Formula; Theory; Remark; Result
CH2CNCH2 adsorbed on Al-terminated θ-CuAl2(001); rev-vdW-DF2; the surface itself rearranges; "shortest bond from adsorbate C to surface Al 2.07 Å; shortest bond from adsorbate N to surface Al 1.89 Å; C-H bond length within the adsorbate 1.10 Å; C-C bond length within the adsorbate 1.45 Å; longest C-N bond length within the adsorbate 1.47 Å"
CHNH(ads) on RuAl(100) with Al termination; rev-vdW-DF2; -; "shortest bond from adsorbate C to surface Al 2.05 Å; shortest bond from adsorbate N to surface Al 2.00 Å; C-H bond length within the adsorbate 1.11 Å; C-N bond length within the adsorbate 1.31 Å; N-H bond length within the adsorbate 1.03 Å"